Calculated properties

[r2SCAN ΔSCF on r2SCAN+rVV10 geometries] hydroxylated monoclinic ZrO2(-111), with 4.5 bridging OH per nm², surface Zr atom (bonded to 6 O, and to N of the adsorbate; 1.2 Å below the adsorbate-free surface's top heavy atom) beside the adsorbed product of the step O-Hf(C5H5)(NMe2)2* + H2O → O-Hf(C5H5)(NMe2)(OH)* + HNMe2 (earlier: HfCp(NMe2)3 binds at O-H and loses NMe2 as HNMe2), coverage 0.75 per nm² (remark: its lab check passed, but had no case like this; the product may have lower forms; less sure for a transition metal in a compound): Zr 3d5/2 binding energy shift relative to the substrate peak = 0.18 eV, initial-state contribution to the substrate-referenced zirconium 3d5/2 binding-energy shift = 0.21 eV, final-state (screening) contribution to the Zr 3d5/2 binding energy shift from the substrate line = -0.03 eV